Simulation summary

1. monoclinic SbSe (C2/m): TM (remark: doubtful: it includes the strain energy of another functional's geometry) energy of formation -0.14 eV per atom